DFT results

orthorhombic PdSb2 (space group Pnnm, No. 58) by HSE06 -> bulk modulus K 96 GPa
monoclinic Y2CuAgSe4 (space group Cm, No. 8) by PBEsol -> bulk modulus K 51 GPa
orthorhombic Ta3MoAsP3 (space group Amm2, No. 38) by PBEsol -> bulk modulus K 211 GPa
kesterite Ag2ZnSnTe4 by SOGGA -> bulk modulus K 49 GPa